Calculated properties

monoclinic HfO2 (P21/c), pair made of a substitutional Nb impurity at the Hf site and a substitutional Mg impurity at the Hf site, charge 0, spin 1/2, about C1 symmetry, nucleus: O with 3 Hf at 2.05 to 2.19 Å, 2.63 Å from the atom with the most spin | DD-PBE0 on HSE06 geometries (remark: this charge is never the stable one) | isotropic ¹⁷O hyperfine coupling a -14.6 MHz | axial ¹⁷O hyperfine coupling b (A∥ = a + 2b) -11.6 MHz | net spin on the atom (in its Voronoi cell) 0.066 electrons
α-Al2O3 (R-3c), Ru on Al's site, charge +1, spin 1, about C1 symmetry, nucleus: O with 3 Al at 1.88 to 2.05 Å and 1 Ru at 1.99 Å, 1.99 Å from the atom with the most spin | HSE06 | isotropic ¹⁷O hyperfine coupling a -1.65 MHz | axial ¹⁷O hyperfine coupling b (A∥ = a + 2b) -3.75 MHz | quadrupole coupling eQVzz/h of ¹⁷O 3.54 MHz | field-gradient asymmetry η 0.82 | net spin on the atom (in its Voronoi cell) 0.032 electrons | net p spin on the atom (in its PAW sphere) 0.017 electrons